DFT results

Calculations on LaRhCd in P-62m with r2SCAN yield an RMS Fermi velocity v_F,rms of 4.41 10⁵ m/s and a ratio of the second-smallest to the smallest plasma frequency of 1.0.